Q: What does DFT (r2SCAN) give for Si substituting for Zn in ZnSnSb2 (I-42d) (1 in 8)?
A: The average distance from the dopant site to its 4 nearest neighbors is 2.615 Å.